Simulation summary

1. zinc tin nitride ZnSnN2 (P-4m2, tetragonal): r²SCAN calculated minimum vertical gap between the valence and conduction bands 0.32 eV
2. Ra2Pt2Ag intermetallic (Immm, orthorhombic): r²SCAN volume per atom 28 Å³ per atom
3. Li3Pd2Be13 intermetallic (P-6m2, hexagonal): r²SCAN, Reuss's bound at 300 K Reuss bulk modulus KR at 300 K (r2SCAN) 98.4 GPa
4. scandium manganese cobalt silicide ScMnCo2Si2 (P21/m, monoclinic): r²SCAN volume per atom 13 Å³ per atom